Simulation summary

## Ge(110) surface with all other surface sites capped by H, reaction SiH3CH3(g) → SiH2CH3* + H* (dissociative adsorption) at two bonded surface atoms (bare Ge and bare Ge), surface cell area 1.36 nm²
HSE06-D3(BJ)//r²SCAN+rVV10 with a ωB97M-V cluster correction results
remark: r2SCAN+rVV10 missed its lab check on barriers
activation barrier (from the adsorbed state): 0.90 eV
transition-state energy (relative to the separated reactants): 0.41 eV
reverse barrier: 2.18 eV
overall barrier (largest rise from any state to a later one): 0.90 eV

## isolated system of one neutral tellurium atom and one neutral gold atom, lowest potential curve found, separated-atom asymptote set to zero
scalar-relativistic LDA results
remark: not checked against measurements
interaction energy (1.5 Å apart): 33.20 eV
interaction energy (1.6 Å apart): 19.76 eV
interaction energy (1.8 Å apart): 5.330 eV
interaction energy (2 Å apart): -0.616 eV
interaction energy (2.2 Å apart): -2.807 eV
interaction energy (2.4 Å apart): -3.342 eV

## Si(110) with one H bonded to every outermost Si atom, removal of one surface atom as SiH(g), surface unit cell of 1.25 nm²
r²SCAN+rVV10 results
remark: not checked against measurements; an upper bound
removal energy (at the easiest site found, with any ligands taken from the surface): 6.34 eV

## an extra W atom in amorphous Ru37Ta37N26, relaxed from the largest voids, mean over sites
RPBE on r²SCAN geometries results
remark: not checked against measurements; a learned potential made the glass
solution energy (against bulk W): 1.25 eV

## the reaction H2O* + Br* → HBr* + OH* on Mo(110) precovered with 6.2 Br per nm², 1.12 nm² cell
harmonic transition-state theory on rev-vdW-DF2 results
remark: this method missed its lab check on clean surfaces' barriers; the barrier may be too high, as the path starts above the reactants' lowest state; the saddle is mainly another motion than the bond's breaking
log10 of the forward rate constant in s⁻¹ (200 °C, per site at unit coverages): -5.1
log10 of the forward rate constant in s⁻¹ (300 °C, per site at unit coverages): -2.2
log10 of the forward rate constant in s⁻¹ (400 °C, per site at unit coverages): -0.2
log10 of the backward rate constant in s⁻¹ (300 °C, per site at unit coverages): 6.4

## InGaZnO4 quenched into the amorphous state at 3 K ps⁻¹, O vacancy holding two H (charge +1; as H2; the missing O was bonded to 1 In, 1 Ga and 1 Zn; nearest metals In at 2.1 Å, Zn at 2.4 Å, Zn at 2.9 Å, Ga at 3.0 Å and Ga at 3.2 Å)
HSE results
remark: not checked against measurements; a learned potential made the glass; it may ionize in a larger cell
energy relative to the mean of the two neighbouring charge states (positive if this form is never stable): 1.01 eV

## monoclinic (P21/c) HfO2 with Zr on 50% of the cation sites, stress-free, one quasi-random Hf16Zr16O64 cell
HSE results
calculated band gap (counting any defect levels): 5.43 eV

## substitutional Sc on the Mo site in freestanding 2H-MoSe2 monolayer
rev-vdW-DF2 results
remark: such values missed their lab check
transition level above valence band (-1/-2): 1.47 eV
transition level below conduction band (-1/-2): 0.02 eV
transition level relative to the vacuum level (-1/-2): -4.06 eV

## amorphous Si3N4 with 4.3 NH2 and 4.3 NH per nm², full inhibitor layer of 1-octanethiol (bound by OctSH + NH2* → C8H17S* + NH3), 1.16 nm² cell, 3.4 molecules per nm²
ωB97M-V//r²SCAN+rVV10 results
remark: r2SCAN+rVV10 missed its lab check on layers' densities and losses; one patch of a glass that a learned potential made; the slab has a lower form; this layer may not form
mean reaction energy per molecule: -0.59 eV
reaction energy of putting back the most weakly held molecule: -0.62 eV

## gaseous Si2H4⁻, doublet, anion of: disilene
ωB97X-D3(BJ) results
Si-H bond length: 1.518 Å
Si-Si distance: 2.308 Å

## isolated system of one neutral sulfur atom and one neutral argon atom, lowest potential curve found, separated-atom asymptote set to zero
scalar-relativistic ωB97M-V results
remark: not checked against measurements
interaction energy (1 Å apart): 82.42 eV
interaction energy (1.1 Å apart): 52.27 eV
interaction energy (1.2 Å apart): 33.07 eV
interaction energy (1.3 Å apart): 20.95 eV
interaction energy (1.4 Å apart): 13.34 eV
interaction energy (1.5 Å apart): 8.553 eV

## reaction of the SiO2 model cluster Si(OH)F2-OSiH3 with two molecules of HF in water that breaks the Si–O bond, 3 more waters included explicitly, 1 mol dm⁻³ etchant with its components already associated, proceeds associatively
DLPNO-CCSD(T)/CBS//B3LYP-D4 plus ωB97M-V/SMD solvation results
remark: this method missed its lab check; in ωB97M-V/SMD it lies below a neighboring minimum, so is no barrier from that side
Gibbs energy of the third transition state relative to the separated reactants (4 H transfers, 25 °C): 36.1 kJ/mol
Gibbs energy of the fifth transition state relative to the separated reactants (H transfer, 25 °C): 6.6 kJ/mol

## Lu-substituted AlN in the layered hexagonal phase, kept flat, with Lu at 8.33% cation-site occupancy, σ = 0, single SQS configuration, Al44Lu4N48
r²SCAN+rVV10 results
mean Bader charge of Al: 2.52 e
mean Bader charge of Lu: 1.92 e
mean Bader charge of N: -2.47 e

## gaseous RhCl(PF3)2, name: chlorobis(trifluorophosphine)rhodium
binary-encounter-Bethe (BEB) theory on Hartree-Fock orbitals with an ωB97M-V threshold results
remark: not checked against measurements; Hartree-Fock's electronic state may differ from DFT's
total electron-impact ionization cross section at 10 eV: 0.0903 Å²
total electron-impact ionization cross section at 12 eV: 0.532 Å²
total electron-impact ionization cross section at 15 eV: 1.82 Å²
total electron-impact ionization cross section at 20 eV: 4.23 Å²
total electron-impact ionization cross section at 30 eV: 9.24 Å²
total electron-impact ionization cross section at 50 eV: 14.7 Å²

## InGaZnO4 (space group R3m) doped with 1.4×10²¹ cm⁻³ Ta on 11.1% of the Ga sites, non-SOC calculation, crystal with distinct Ga and Zn layers, ordered array of charge-neutral dopants, undoped lattice constants from r2SCAN
r²SCAN results
remark: the same calculation in HSE06 missed its lab check
calculated change in the band gap (undoped host with as many electrons in jellium): -0.001 eV
rise of the absorption edge (undoped host with as many electrons in jellium): 1.893 eV
optical effective mass (undoped host with as many electrons in jellium): 0.633 m_e
unscreened plasma energy (undoped host with as many electrons in jellium): 2.44 eV

## SiO2 on Si(110), Si dangling bond (backed by three Si, a centre of the Pb family) near the interface, 0.9 Å into the Si from interface 1, total charge 0, reaction: Si• + H2 → Si-H + H
RPBE results
remark: one path at one site in one model; the released atom ends up bonded, not free; the same calculation in HSE06 missed its lab check
energy of the initial state relative to the neutral dangling bond alone and H2 in the gas: 0.52 eV
energy of the transition state relative to the neutral dangling bond alone and H2 in the gas: 1.61 eV
energy of the final state relative to the neutral dangling bond alone and H2 in the gas: 0.64 eV
reaction energy from separated reactants to separated products: 1.30 eV

## Ti(N(CH3)2)2Cl2 adsorbed on Al-terminated Al3Ti(110)
rev-vdW-DF2 results
zero-point energy change on adsorption: 0.09 eV
net Bader charge on the adsorbate: -1.67 e
work function change on adsorption (one adsorbate per 1.4 nm²): -0.40 eV
highest harmonic wavenumber of the adsorbate: 3023 cm-1

## reaction Si(OSiH3)(OH)2-OSiH3 + HF + H3PO4 (aq, Si-O cleavage, SiO2 cluster model), 3 more waters included explicitly, 1 mol dm⁻³ etchant with its components already associated, proceeds associatively
r²SCAN-D4/SMD//B3LYP-D4 results
remark: this method missed its lab check; the change with temperature is unreliable
log10 of the Eyring rate per bond in s⁻¹ (80 °C, 1 mol/L of preassociated etchant): 3.1
log10 of the Eyring rate per bond in s⁻¹ (160 °C, 1 mol/L of preassociated etchant): 2.8

## amorphous In-Ga-Zn oxide (In:Ga:Zn = 1:3:2), Ga atom (bonded to 4 O; 3.74 Å from the defect) at an O vacancy holding one H (charge -1; as H on metal; the missing O was bonded to 1 In, 1 Ga and 2 Zn; nearest metals Zn at 1.4 Å, Ga at 1.6 Å, Zn at 2.3 Å, In at 2.4 Å and Ga at 3.4 Å)
LAK on r²SCAN geometries results
remark: such values missed their lab check; a learned potential made the glass; it may ionize in a larger cell; metals trap two of the electrons, and in HSE06 such forms are almost never as stable as charge +1
quadrupole coupling C_Q of ⁷¹Ga: -10.8 MHz

## clean Ru(0001) surface, (ethylcyclopentadienyl)(pyrrolyl)ruthenium adsorbed on a full inhibitor layer of (dimethylamino)trimethylsilane (bound by SiMe3(NMe2) → SiC5H14N* + ½ H2; 1.9 per nm²), in-plane cell area 1.57 nm², pressure of the gas 10 Pa
transition-state theory on rev-vdW-DF2//r²SCAN+rVV10 results
remark: not checked against measurements; with estimated vibrations
log10 of the equilibrium fractional coverage by the intact molecule, ignoring reactions (250 °C): -9.2

## gas-phase reaction SnF4(PH3) → SnF4 + PH3
PBE0-D3(BJ) results
remark: not checked against measurements
bond dissociation enthalpy at 298 K: 58.4 kJ/mol
reaction entropy at 298 K and 1 bar: 129 J/(mol K)

## gaseous HfMeCl⁺, doublet, cation of: chloro(methyl)hafnium
ωB97X-D3(BJ) results
Hf-C distance: 2.117 Å
Hf-Cl distance: 2.243 Å
C-Hf-Cl angle: 104 degrees

## oxygen vacancy (V_O) close to the interface between amorphous Al2O3 and amorphous InGa3Zn2O8, 0.7 Å deep in a-Al2O3, measured from interface 1
HSE results
remark: one site in one model; one charge is only metastable; a lower structure may be missing; this method missed its lab check
transition level above valence band of amorphous InGa3Zn2O8 (+2/+1): 4.56 eV
transition level above valence band of amorphous InGa3Zn2O8 (+2/0): 3.95 eV

## Si substituting for Mo at the coincidence interface of tetragonal MoSi2(110) with Ru(0001), area per antisite 1.24 nm², commensurate at 7:19 surface cells, twist angle of 4.2°, in-plane strains of 1.6% and 1.3% in Ru
r²SCAN results
remark: this method missed its lab check; an idealized interface, with no sites tried inside the Ru; a lower structure may exist; a lower, rearranged form isn't counted; the conductor would break within itself first
Rice-Wang change in the work of separation per antisite atom (negative if embrittling) (antisite atom on the MoSi2 fracture surface): -0.88 eV
change in the work of separation per area (antisite atom on the MoSi2 fracture surface): -0.11 J/m²